With GGA-PBE, we obtain for LaBC₈ [C2/m] an E_f of -0.09 eV/atom. With r2SCAN+U, we obtain for tetragonal spinel cadmium manganite an E_f of -1.85 eV/atom. With r2SCAN+U, we obtain for Li₅Fe₃O₈ [F222] an E_f of -1.87 eV/atom. Calculations on GdNi₂RhB [P4/mmm] with r2SCAN meta-GGA yield an E_f of -0.48 eV/atom. Calculations on NaPb₃ [I4/mmm] with r2SCAN meta-GGA yield an E_f of -0.16 eV/atom. With r2SCAN meta-GGA, we obtain for Cd₄Bi₅ [R3̄m] an E_f of 0.08 eV/atom. With r2SCAN meta-GGA, we obtain for Hg₂CoPd₃Se₆ [P3̄m1] an E_f of -0.33 eV/atom. With r2SCAN meta-GGA, we obtain for Ni2In-type calcium hydride [P6₃/mmc] an E_f of -0.61 eV/atom. Experiment gives CaH2 (Pnma) a formation enthalpy of -186.2 kJ/mol (298 K). With GGA-PBE, we obtain for CeB₂C [R3̄m] an E_f of -0.53 eV/atom. With r2SCAN+rVV10, we obtain for HfZrI6 [P-62m] an E_f of -1.06 eV/atom. With GGA-PBE, we obtain for trirutile Cr₂TeO₆ an E_f of -1.53 eV/atom. Calculations on Li₄EuTe₃ [R3̄m] with GGA-PBE yield an E_f of -1.21 eV/atom. With HSE06 hybrid DFT, we obtain for BaHg₂O₂Cl₂ [Cmmm] an E_f of -1.35 eV/atom. With r2SCAN meta-GGA, we obtain for KMnFeS₃ [C222₁] an E_f of -1.02 eV/atom. Calculations on K₃Mn₂OsH₉ [R3̄m] with r2SCAN+rVV10 yield an E_f of -0.26 eV/atom. With GGA-PBE, we obtain for vanadium dioxide [Pnma] an E_f of -2.21 eV/atom. Measurements on VO2 (monoclinic distorted rutile, P21/c) find a formation enthalpy of -2.466 eV/atom (298.15 K).